Calculated properties

N on O's site in amorphous InGaZnO4 of low density (5.24 g/cm³) by DD-PBE0 (remark: a learned potential made the glass; not checked against measurements, and a related check on crystals missed) => transition energy E(+1/-1), standard deviation over sites 0.24 eV, standard deviation across defect sites of the +1/-1 thermodynamic transition level measured from the valence band edge 0.24 eV